{"compound": "amorphous SiO2 with 4.1 Si-CH3 per nm²", "system": "reaction RuO4 → RuO4 (which only trades O with the surface, and is left with no bond to it), 1.45 nm² cell, gas at 10 Pa", "method": "transition-state theory on r2SCAN+rVV10", "remark": "this method missed its lab check on sticking probabilities; a lower path may exist; a lower, reacted state exists; a product has no bond to the surface, and might desorb; may include the release of crowding strain; one patch of a glass that a learned potential made; other bonds change too; the saddle may be that of another motion; the slab may have a lower form; with estimated vibrations", "log10 of the site-normalized net reaction rate in s⁻¹ at 150 °C, with competing channels neglected": -22.9, "log10 of the site-normalized net reaction rate in s⁻¹ at 250 °C, with competing channels neglected": -18.4, "log10 of the site-normalized net reaction rate in s⁻¹ at 350 °C, with competing channels neglected": -15.4, "log10 of the site-normalized net reaction rate in s⁻¹ at 450 °C, with competing channels neglected": -13.2}